First-principles data

Sn3Pd4YLa2 (No. 115)
functional: DFT-r2SCAN
interband ε2 (0.5 eV): 50
interband ε2 (0.75 eV): 47
interband ε2 (1 eV): 28
interband ε2 (1.25 eV): 22
interband ε2 (1.5 eV): 22
interband ε2 (2 eV): 12

ZrPu2Cs3Te6 (No. 12)
functional: r²SCAN+rVV10
nearest neighbours (Zr–Te): 2.97 Å
nearest neighbours (Pu–Te): 3.16 Å
nearest neighbours (Cs–Te): 3.73 Å